{"compound": "Y2Fe12Co5 (01-11)", "space_group": "R-3m, no. 166", "method": "r2SCAN meta-GGA", "surface energy γ [J m-2]": 2.18}